Computed values

monoclinic Pb6STe4Se in No. 8 by DFT (r2SCAN) → energy of mixing from Pb6STe5 and Pb6SSe5 in the C2/m structure 3.802 meV/atom
monoclinic Pb6STe2Se3 in No. 12 by DFT-LDA (remark: doubtful: it includes the strain energy of another functional's geometry) → energy of mixing from Pb6STe5 and Pb6SSe5 in the C2/m structure 2.596 meV/atom